When C2GePb3 in No. 156 is calculated with PBEsol, the formation energy per atom is 1.15 eV per atom.